Calculated properties

Compound, Symmetry, System, Theory, Remark, E_surf [J m-2]
gallium monoxide, Immm, "(1 0 0) surface, 9.8 Å thick", OFR2, doubtful: it includes the strain energy of another functional's geometry, 1.08
Sc-Ni-Cu compound ScNiCu, I4mm, "(1 1 0) surface, 6.8 Å thick", HSE06, doubtful: it includes the strain energy of another functional's geometry, 1.28
Pd-Ni-Au compound Pd2NiAu, R-3m, "(11-20) surface, 5.5 Å thick", r2SCAN+rVV10, doubtful: it includes the strain energy of another functional's geometry, 1.97
ScHfAg, Pnma, "(010) surface, 9.5 Å film", r2SCAN, -, 1.62
CdPb2S2Se, P1, "(0 1 0) surface, 8.4 Å thick", GAM, doubtful: it includes the strain energy of another functional's geometry, 0.18
Ti-W compound TiW3, Fm-3m, "(1 1 0) surface, 11.1 Å thick", r2SCAN, -, 3.04
ScSr2O3F, P4/nmm, "(1 0 0) surface, 10.1 Å thick", SOGGA, doubtful: it includes the strain energy of another functional's geometry, 0.81
Ti-Pt-Zn compound TiPt2Zn2, C2/m, "(1 1 0) surface, 9.8 Å thick", PBEsol, -, 2.19